Simulation summary

Q: What does ωB97M-V//r2SCAN+rVV10 give for the reaction O-H* + Hf(NMe2)4 → O-Hf(NMe2)3* + HNMe2 (Hf(NMe2)4 = tetrakis(dimethylamido)hafnium) at a full inhibitor layer of trimethoxy(phenyl)silane (bound by SiPh(OMe)3 + H* → SiC8H11O2* + CH4O; 2.1 per nm²), less one molecule per cell, on amorphous SiO₂ with 4.1×10¹⁴ OH/cm² (1.45 nm² cell) (remark: not checked against measurements; one patch of a glass that a learned potential made; the reference layer relaxed to a lower form; the slab has a lower form)?
A: The ΔEr for forming the adsorbed products from the non-interacting reactants is -2.53 eV and the E(separated products) − E(separated reactants) is -1.70 eV.

Q: What does r2SCAN+rVV10//rev-vdW-DF2 give for the reaction H2O* → OH* + H* on Ru(0001) precovered with 7.9 O per nm² (1.02 nm² cell) (remark: not checked against measurements)?
A: The ΔrE for separately adsorbed species is 0.50 eV.

Q: What does r2SCAN+rVV10 give for the reaction SiPh(OMe)3 → C9H13O3Si* + H* (by C-H scission; SiPh(OMe)3 = trimethoxy(phenyl)silane) on pristine Mo(110) (1.12 nm² cell) (remark: not checked against measurements)?
A: The ΔEr for forming the adsorbed products from the non-interacting reactants is -5.09 eV.

Q: What does r2SCAN+rVV10//rev-vdW-DF2 give for the surface reaction SiH₂N(CH₃)₂* → SiHN(CH₃)₂* + H* on the Si-terminated PtSi(011) surface (axes b < a < c) (remark: not checked against measurements)?
A: The ΔrE for separately adsorbed species is -0.54 eV.

Task: estimate the optB88-vdW//rev-vdW-DF2 result for the reaction CHNH2* → NH2* + CH* on Si-terminated MnP-type RhSi(011) (axes b < a < c) (remark: not checked against measurements).
Answer: ΔrE for separately adsorbed species -0.04 eV

Task: estimate the r2SCAN on r2SCAN+rVV10 geometries result for the reaction Si-Si + H2O → Si-OH + H-Si of one molecule with one Si-Si bond in a-SiC:H (42 at.% H, Si₄₀C₄₄H₆₀) (at one 2.4 Å bond picked as typical, with the attacked Si bonded to 1 H, 1 C and 2 Si, and the leaving Si to 3 C and 1 Si at angles of 89°, 111° and 119° to the bond) (remark: the same calculation in r2SCAN+rVV10 missed its lab check on reaction energies; the glass is a bond-switching model).
Answer: product-state energy with the free molecule plus empty glass as the zero of energy (negative = more stable) 0.32 eV

Task: estimate the optB88-vdW//rev-vdW-DF2 result for the reaction Ti(CH3)2Cp2* → Ti(CH2)(CH3)Cp2* + H* on Si-terminated C54-TiSi2(111) (remark: this method puts whole depositions too far uphill).
Answer: ΔrE for separately adsorbed species -0.46 eV

Q: What does optB88-vdW//rev-vdW-DF2 give for the reaction Ta(CH3O)* + H* → Ta* + CH3OH* on Al-terminated Al3Ta(110) (remark: this method puts whole depositions too far uphill)?
A: The ΔrE for separately adsorbed species is 1.45 eV.